DFT results

| Compound | Symmetry | System | Method | Remark | ΔE_f [eV] |
|---|---|---|---|---|---|
| Y4ScP5 | I4/m | neutral Li interstitial, 30-atom cell, from the pure elements | PBEsol | - | 0.4 |
| BaGa | P63/mmc | neutral native Ga interstitial (Ga_i), Ba-rich case, periodic cell with 24 atoms | HSE06 | doubtful: it includes the strain energy of another functional's geometry | 0.5 |
| TaNbW2S8 | P-6m2 | neutral Ta vacancy (V_Ta), pure-element reservoirs, 48-atom supercell | TM | doubtful: it includes the strain energy of another functional's geometry | 5.7 |
| Ba2Pd6BAs | C2/m | neutral interstitial H atom (H_i), pure-element reservoirs, 30-atom supercell | LDA | doubtful: it includes the strain energy of another functional's geometry | -0.6 |
| Mo2VSe6 | Cm | neutral Mo vacancy (Vac_Mo) (site 2 of 2), pure-element reservoirs, 27-atom supercell | r2SCAN+rVV10 | - | 4.9 |
| CaCO3-IIIb | P-1 | neutral C vacancy (site 2 of 2), 40-atom cell, from the pure elements | r2SCAN+D3(BJ)-ATM | doubtful: it includes the strain energy of another functional's geometry | 6.8 |
| Ca2AuAg | Fm-3m | neutral Ag vacancy (V_Ag), pure-element reservoirs, 32-atom supercell | MS0 | doubtful: it includes the strain energy of another functional's geometry | 0.5 |
| SrPt5Sb | P-1 | neutral Sb antisite on the Pt site (Sb_Pt) (site 2 of 5), pure-element reservoirs, 42-atom supercell | PBEsol | - | 0.7 |
| Mg6Ga5Al | Immm | neutral Ga vacancy (V_Ga) (site 3 of 3), pure-element reservoirs, 36-atom supercell | PBEsol | - | 1.1 |
| K2CaSnO4 | P2/m | neutral Ca-on-Sn antisite, 32-atom cell, from the pure elements | LDA | doubtful: it includes the strain energy of another functional's geometry | 1.1 |
| Nb2FePtSn2 | I-42d | neutral Nb vacancy (V_Nb), pure-element reservoirs, 24-atom supercell | PET-OMat-S (machine-learned potential) | - | 2.3 |
| Ge5Si4C | Cm | neutral Si vacancy (V_Si) (site 3 of 4), pure-element reservoirs, 30-atom supercell | r2SCAN+SOC | doubtful: it includes the strain energy of another functional's geometry | 0.9 |
| CuZr2Sb3 | P-4m2 | neutral Zr vacancy (V_Zr), pure-element reservoirs, 24-atom supercell | PET-OMat-S (machine-learned potential) | - | 2.9 |
| In4Ga2P5As | Cm | neutral P vacancy (site 5 of 5), 36-atom cell, from the pure elements | PBEsol | - | 2.7 |
| Cu7BiO12 | Im-3 | neutral Bi antisite on the Cu site (Bi_Cu) (6-fold site), pure-element reservoirs, 40-atom supercell | MACE-MPA-0 (machine-learned potential) | - | -0.9 |
| Co2PtNiAl4 | R-3m | neutral Co vacancy, 32-atom cell, from the pure elements | PET-OMat-S (machine-learned potential) | - | 0.4 |